Computed values

formula & case & theory & remark & result \\
\hline
thermal ALD of Ru on Ru(10-11) from Ru(EtCp)2, then O2, then H2 & doses: 10 Pa for 2 s then 100 Pa for 10 s then 100 Pa for 10 s, with 5 s purges & a mean-field microkinetic model on RPBE//rev-vdW-DF2 (worse than guessing on published processes) & this model missed its lab check; the model has no sink for the precursor's carbon, so any that stays limits growth; saturation is unsure, as dense layers rebuild the surface; etching; that may be false, as this functional puts deposition too far uphill; etching may be this functional's error & net Ru atom uptake per ALD cycle at 400 °C -0.61 atoms/nm² \\
thermal ALD of RuSi on Ru/Si-terminated CsCl-type RuSi(110) from RuCp2, then SiCl4, then H2 & doses: 10 Pa for 2 s then 100 Pa for 10 s then 100 Pa for 10 s, with 5 s purges & a mean-field microkinetic model on rev-vdW-DF2 (worse than guessing on published processes) & this model missed its lab check; growth from the precursor alone may be false; the model has no sink for the precursor's carbon, so any that stays limits growth; self-limited growth & net Ru atom uptake per ALD cycle at 400 °C 1.4 atoms/nm²; net Si atom uptake per ALD cycle at 400 °C 1.4 atoms/nm² \\